Calculated properties

Compound, System, Theory, Remark, Result
"HfO₂ (amorphous, 6.7 surface F per nm²)", "surface Hf atom (bonded to 3 O and 3 F, and to O of the adsorbate; 2.7 Å below the adsorbate-free surface's top heavy atom) beside intact adsorbed MeOH, θ = 0.84 nm⁻²", HSE06 ΔSCF on r2SCAN+rVV10 geometries, "its lab check passed, but had no case like this; one small patch, and a learned potential made the glass; the surface is metastable, as it has a lower form; its calibration, in a metal, may not carry over; a bond of the surface opens; less sure for a transition metal in a compound", "core-level Hf 4f7/2 binding energy (from the vacuum level of the adsorbate-free surface, calibrated to one measured line) 22.60 eV"
monolayer-H-terminated diamond(111) (one H per top C), "Hf atom (in C6H18HfN3; bonded to 3 N, and to C of the surface) of the adsorbed product of the step C-H* + Hf(NMe2)4 → C-Hf(NMe2)3* + HNMe2, θ = 1.14 nm⁻²", r2SCAN ΔSCF on r2SCAN+rVV10 geometries, "its lab check passed, but had no case like this; its calibration, in a metal, may not carry over; the product may have lower forms; less sure, as electrons probably drifted into a level that the hole pulls down; less sure for a transition metal in a compound", "core-level Hf 4f7/2 binding energy (from the vacuum level of the adsorbate-free surface, calibrated to one measured line) 19.97 eV"
hydroxylated alpha-phase Al₂O₃ (0001) with 15.3 × 10¹⁴ bridging OH groups per cm², "Hf atom (in Cl2Hf; bonded to 2 Cl, and to 3 O of the surface) of the adsorbed product of the step O-H* + O-HfCl3* → (O)2HfCl2* + HCl (earlier: HfCl4 binds at O-H and loses Cl as HCl), θ = 0.73 nm⁻²", PBEsol ΔSCF on r2SCAN+rVV10 geometries, "its lab check passed, but had no case like this; its calibration, in a metal, may not carry over; the product may have lower forms; less sure for a transition metal in a compound", "core-level Hf 4f7/2 binding energy (from the vacuum level of the adsorbate-free surface, calibrated to one measured line) 20.32 eV"
β-Si3N4(0001) with 6.0 OH and 6.0 NH per nm², "Hf atom (in C11H24HfN3; bonded to 3 N and 5 C, and to O of the surface) of reacted HfCp(NMe2)3 (turned into C11H24HfN3 (with H from the slab, on O)), coverage 0.67 per nm²", PBEsol ΔSCF on r2SCAN+rVV10 geometries, "its lab check passed, but had no case like this; the surface is metastable, as it has a lower form; its calibration, in a metal, may not carry over; other products may be lower; less sure for a transition metal in a compound", "core-level Hf 4f7/2 binding energy (from the vacuum level of the adsorbate-free surface, calibrated to one measured line) 20.81 eV"
"hydroxylated α-cristobalite SiO₂(101) (single silanols, 4.9 OH/nm²)", "Hf atom (in C8H19HfN2O2; bonded to 2 N and 2 O, and to 2 O of the surface) of the adsorbed product of the step O-Hf(NEtMe)3* + AcOH → O-Hf(NEtMe)2(OAc)* + HNEtMe (earlier: Hf(NEtMe)4 binds at O-H and loses NEtMe as HNEtMe), θ = 0.61 nm⁻²", PBEsol ΔSCF on r2SCAN+rVV10 geometries, "its lab check passed, but had no case like this; its calibration, in a metal, may not carry over; the product may have lower forms; less sure for a transition metal in a compound", "core-level Hf 4f7/2 binding energy (from the vacuum level of the adsorbate-free surface, calibrated to one measured line) 20.78 eV"
"(NH₂ + H)/AlN(10-10) (one Al-NH₂ bond per top Al, one N-H bond per top N)", "Hf atom (bonded to 4 N, and to N of the surface) of intact adsorbed Hf(NMe2)4, θ = 1.08 nm⁻²", PBEsol ΔSCF on r2SCAN+rVV10 geometries, "its lab check passed, but had no case like this; its calibration, in a metal, may not carry over; less sure for a transition metal in a compound", "core-level Hf 4f7/2 binding energy (from the vacuum level of the adsorbate-free surface, calibrated to one measured line) 18.60 eV"
W(110)-(2×1) with 0.5 ML of O in threefold hollow sites, "Hf atom (in C6H18HfN3; bonded to 3 N, and to 2 O of the surface) of the adsorbed product of the step Hf(NMe2)4 → Hf(NMe2)3* + NMe2*, θ = 0.88 nm⁻²", RPBE ΔSCF on r2SCAN+rVV10 geometries, "its lab check passed, but had no case like this; its calibration, in a metal, may not carry over; the product may have lower forms; less sure for a transition metal in a compound", "core-level Hf 4f7/2 binding energy (from the Fermi level, calibrated to one measured line) 15.49 eV"
fluorinated (101) surface of anatase TiO₂ carrying 5.2 terminal (singly bonded) and 5.2 bridging F per nm², "Hf atom (bonded to 4 Cl, and to F of the surface) of intact adsorbed HfCl4, θ = 0.86 nm⁻²", r2SCAN ΔSCF on r2SCAN+rVV10 geometries, "its lab check passed, but had no case like this; its calibration, in a metal, may not carry over; less sure for a transition metal in a compound", "core-level Hf 4f7/2 binding energy (from the vacuum level of the adsorbate-free surface, calibrated to one measured line) 22.90 eV"
Mo(110)-(2×1) with 0.5 ML of O in threefold hollow sites, "Hf atom (in C9H24HfN3; bonded to 3 N, and to 2 O of the surface) of reacted Hf(NEtMe)4 (split into C9H24HfN3 (on Mo and O) and C3H8N (on Mo)), θ = 0.55 nm⁻²", PBEsol ΔSCF on r2SCAN+rVV10 geometries, "its lab check passed, but had no case like this; its calibration, in a metal, may not carry over; other products may be lower; less sure for a transition metal in a compound", "core-level Hf 4f7/2 binding energy (from the Fermi level, calibrated to one measured line) 15.30 eV"